Simulation summary

- ordered In0.5Ga0.5Se in R3m, #160: r²SCAN+rVV10 with independent particles and HSE06's gap, at long wavelengths zero-frequency birefringence at the independent-particle level 0.093, static refractive index in the independent-particle approximation 2.74
- GaAlP2 in Cm, (100) surface: r2SCAN (remark: may be polar) surface energy per unit area 0.9 J m-2
- Cs2KSb in F-43m: r²SCAN+rVV10 calculated E_gap 1.5 eV
- Pb3BiAuS5 in Cm, #8, start: r²SCAN, carriers: electrons: G₀W₀@r²SCAN, with spin-orbit coupling where it matters, averaged at 300 K, over all directions G0W0 avg. electron mass m* 0.37 mₑ
- trifluorosulfonium tetrafluoroborate in P31, #144: HSE06+D3 formation enthalpy -2.3 eV per atom [experimental value: (SF3)(BF4) (phase not stated): formation enthalpy -2025 kJ/mol (298 K)]
- ordered NiGa0.5Al0.5 in Fm-3m, #225, spin-orbit: if heavy: r2SCAN r2SCAN electron-phonon resistivity at room temperature in the lowest-resistivity direction, including any SOC correction 7.22 μΩ-cm, ρ_max/ρ_min over directions (r2SCAN, SOC-corrected where applicable) 1.00, phonon-limited electrical resistivity at 77 K from the Ziman formula 1.17 μΩ-cm, temperature coefficient of the phonon-limited resistivity at room temperature (r2SCAN, with any spin-orbit correction) 0.361 % per K, Drude momentum relaxation time of electrons at room temperature in r2SCAN, with any spin-orbit coupling correction included 12.6 fs, Drude plasma frequency from r2SCAN, SOC-corrected where applicable 7.34 eV
- Ba2AgSc2Ge2VO12 in I41/acd: r2SCAN magnetic moment 0.0 μB/atom
- Cu3VSeS3 in Pmn21, #31: r²SCAN+rVV10 formation enthalpy -0.6 eV per atom
- ScNiZnAl in F-43m, #216: r2SCAN magnetic moment 0.0 μB/atom
- calcium-ferrite-type CaGa2O4 in Pnma: r²SCAN, without spin-orbit coupling, averaged at 300 K direction-averaged hole mass 4.51 mₑ
- Ni4Nb2O9 in Pnna, #52: r²SCAN+U ρ 5.90 g/cc, E_compound − E_competing phases 14 meV per atom
- MgIn2SnAs4 in I-42m, #121: r²SCAN+rVV10 ρ 5.03 g/cc, E_compound − E_competing phases 0 meV per atom, cohesion energy 3.23 eV per atom
- Ca2Lu2TaN5 in C2: r2SCAN formation enthalpy -1.7 eV per atom
- Na4NiO3 in P21/c, #14: Boltzmann equation in r²SCAN+U mean relative phonon linewidth at room temperature (BTE, r2SCAN+U) 10.3 %
- SiC3 in P42/nmc, #137: G₀W₀@r²SCAN minimum direct gap from r²SCAN-based G₀W₀ 2.94 eV, difference between the direct and fundamental band gaps (G0W0 from r2SCAN) 0.20 eV
- GaAlO3 in Cc, #9: r2SCAN formation enthalpy -2.6 eV per atom